{"formula": "diffusion of the Ti self-interstitial along the coherent interface of C54 TiSi2(001) with O-terminated α-quartz SiO2(0001)", "case": "matched at 1:1 surface cells, rotated by 0.1°, SiO2 strained by -2.9% and -3.4%, with a the shortest axis and c the longest", "xc": "DFT (r2SCAN)", "remark": "this method missed its lab check; an idealized interface; metastable, as the host can rebuild around the defect; not relaxed in its magnetic state", "E_segr vs the same defect in bulk TiSi₂ (<0 = bound) [eV]": -3.07}
{"formula": "diffusion of the Si self-interstitial along the (011) twin boundary in C54 TiSi2", "case": "with a the shortest axis and c the longest", "xc": "DFT (r2SCAN)", "remark": "not checked against measurements", "E_segr vs the same defect in bulk TiSi₂ (<0 = bound) [eV]": -1.12}